Computed values

| formula | symmetry | system | method | remark | result |
|---|---|---|---|---|---|
| wurtzite GaP | P63mc | Li substituting for Ga, 1 in 18 | DFT (r2SCAN) | doubtful | ΔE_sub 1.96 eV |
| orthorhombic La2Rh4ZnGe3 | #21 | - | hybrid DFT (HSE06) | - | electronic density of states near the Fermi level (within about 0.4 eV) 0.476 states/eV per atom |
| orthorhombic LuFeO3 | Pnma | (100) surface, 8.3 Å film | DFT (PBEsol) | doubtful: the result may have an error that comes from the set-up or the analysis | maximum atom-resolved spin moment 2.884 μ_B |
| monoclinic Tl4Cr2F2I3Cl3 | #5 | - | hybrid DFT (HSE06) | doubtful: it includes the strain energy of another functional's geometry | excess enthalpy over a mechanical mixture of Immm Tl2CrFCl3 and Immm Tl2CrFI3 -9.740 meV atom⁻¹ |